Computed values

Calculations on BaFe2CmO5 (P4/mmm) with r2SCAN+U yield an average Ba Bader charge of 1.57 e, an average Fe Bader charge of 1.59 e, a Bader partial charge averaged over Cm sites of 2.08 e and an average O Bader charge of -1.37 e.